According to r2SCAN, Hf3CBi in Cmcm has a Hf 5d PDOS at E_F (states/eV/Hf atom) of 0.54, a C 2p PDOS at E_F (states/eV/C atom) of 0.060, a Bi 6s PDOS at E_F (states/eV/Bi atom) of 0.014 and a Bi 6p PDOS at E_F (states/eV/Bi atom) of 0.18.